Calculated properties

Calculations on tetragonal YNiHgGe$_2$ (space group I$\bar{4}$m2) with r2SCAN-L yield a N(E) within ~0.2 eV of E$_F$ of 0.268 states/eV per atom.